DFT results

Calculations on Li2AuSn (F-43m) (at 5 GPa) with r2SCAN+SOC yield a density of states within about 0.2 eV of the Fermi level of 0.230 states/eV per atom and a mean Fermi velocity of 10.68 10⁵ m/s.
Calculations on CuIn2SnO6 (P-6m2) (-1% biaxial strain in the (0001) plane) with DFT (PBEsol) yield a net moment of 0.10 μB/atom.
With MACE-MPA-0 (machine-learned potential), we obtain for MnFePd₃Pt₃ (P2/m) an energy of formation of -0.24 eV/atom.
Calculations on CuAl₇ (C2/m) with DFT (r2SCAN) yield a volume of 15.3 Å³/atom.
Calculations on cubic Na₃Sb with PET-OMAD-S (machine-learned potential) yield a shear modulus (Hill average) of 10.86 GPa, a Young's modulus (Hill average) of 27.89 GPa, an elastic constant C11 of 25.06 GPa, an elastic constant C12 of 19.78 GPa and an elastic constant C44 of 24.94 GPa.
Calculations on a sheet of InS with HSE06+D3(BJ)-ATM yield a calculated smallest direct gap of 2.936 eV.
Calculations on YZnSn (Imma) with PET-OMat-S (machine-learned potential) yield a shear modulus (Hill average) of 17.38 GPa and a Young's modulus (Hill average) of 47.54 GPa.
Calculations on Fe₁₃Sn₃ (Pm-3m) with DFT (PBE) (remark: doubtful: it includes the strain energy of another functional's geometry) yield an energy of formation of 0.15 eV/atom.
Calculations on Y₅Mn₄Rh₁₁B₄ (P4/mmm) with DFT (PBE) yield a largest spin moment on one atom of 2.780 μB.
With DFT (PBEsol), we obtain for CuPbF₆ (P-1) a volume of 14.7 Å³/atom.
Calculations on rock-salt SrTe (Fm-3m) (-1.6% equibiaxial strain in (001)) with PBEsol+SOC (remark: doubtful) yield a mean electron mass of 0.32 m_e.
With SevenNet-0 (machine-learned potential), we obtain for CuZn₂CdO₄ (Pm) a lowest optical phonon at the zone centre (negative if imaginary) of 57.06 cm⁻¹.
With PBE+U, we obtain for Ba₄Hf₃VO₁₂ (P4/mmm) a lattice constant a of 4.170 Å and a lattice constant c of 16.44 Å.
Calculations on Mo₄S₃Se₂Te₃ (Pm) (+3% equibiaxial strain in (001)) with DFT (LDA) yield a hole mass (harmonic mean over directions) of 0.870 m_e.
Calculations on ScPbAsI2 (P-6m2) with DFT (LDA) (remark: doubtful: it includes the strain energy of another functional's geometry) yield an energy of formation of -0.56 eV/atom.
With PBE+U, we obtain for EuIr₄Al₈ (I4/mmm) a volume of 16.2 Å³/atom.